{"compound": "macedonite (lead(II) titanate)", "system": "uniaxially strained by +1.5% along [110]", "method": "DFT (r2SCAN)", "E_strained − E_unstrained [meV atom⁻¹]": 1.544, "uniaxial stress (+ tensile, − compressive) [GPa]": 2.148}
{"compound": "C40 VSi2", "space_group": "P6222", "system": "-1% biaxial strain in the (11-20) plane", "method": "MACE-MPA-0 (machine-learned potential)", "E_strained − E_unstrained [meV atom⁻¹]": 4.217, "mean in-plane stress σ_∥ (positive = tensile) [GPa]": -5.489}
{"compound": "GaAlAsSb", "space_group": "R3m", "system": "-3% biaxial strain in the (0001) plane, other dimensions held", "method": "DFT (PBEsol)", "E_strained − E_unstrained [meV atom⁻¹]": 23.17, "mean in-plane stress σ_∥ (positive = tensile) [GPa]": -4.871}
{"compound": "ZrSiC2", "space_group": "No. 186", "system": "(0001) plane strained biaxially by -2.25%", "method": "DFT (PBEsol)", "E_strained − E_unstrained [meV atom⁻¹]": 14.81, "mean in-plane stress σ_∥ (positive = tensile) [GPa]": -8.178}